Computed values

DFT-LDA run on triclinic MgCdZn4Se4STe in P1, no. 1 finished: electron effective mass m* = 0.10 m0
evGW0@r²SCAN run on orthorhombic ordered Mg0.5Zn0.5Te in Pmc21, no. 26 finished: theoretical minimum direct band gap = 3.134 eV
DFT (PBEsol) run on monoclinic Zn2Sn2GeO8 in C2, no. 5 finished: formation energy per atom = -1.6 eV/atom
AM05 run on Y2AuCuGe2 in P3m1 finished: density of states within about 0.2 eV of the Fermi energy = 0.208 states/eV per atom
DFT (PBEsol) run on hexagonal Hf2GaB6 in P6/mmm, no. 191 finished: bulk modulus = 201 GPa
DFT-LDA run on orthorhombic Al4N2AsSb in Pmm2, no. 25 finished: formation energy per atom = -0.6 eV/atom
DFT (r2SCAN) run on triclinic Mg2Cd4SeS3Te2 in P1, no. 1 (remark: doubtful) finished: m_h* (harmonic average over directions) = 0.402 m0
DFT (r2SCAN) run on Hf2TiNi in P4mm (remark: doubtful) finished: basal-plane ρ_e-ph at 300 K = 84.43 micro-ohm cm, phonon-limited electrical resistivity ρ_c at 300 K = 116.7 micro-ohm cm, dimensionless electron–phonon coupling λ_el-ph = 1.030, electron mean free path (EMFP) at 300 K = 1.446 nm
DFT-LDA run on Cu10InSn in C2/m finished: density of states within about 0.4 eV of the Fermi energy = 0.279 states/eV per atom
evGW0@r²SCAN run on chalcopyrite ZnGeAs2, -3% strain along the [100] axis, no transverse cell relaxation finished: theoretical bandgap energy = 1.3 eV [lab value: unstrained ZnGeAs2 (chalcopyrite, I-42d): band gap = 1.15 eV (300 K)]
DFT (PBEsol) run on trigonal RbMgInBr6 in P312, no. 149 finished: bulk modulus = 14 GPa
HISS run on monoclinic Hf2TaNbSiGe in C2/c, no. 15 finished: density of states within about 0.4 eV of the Fermi energy = 0.322 states/eV per atom, mixing energy relative to Hf2TaNbGe2 and Hf2TaNbSi2 in the Immm structure = 0.219 meV atom⁻¹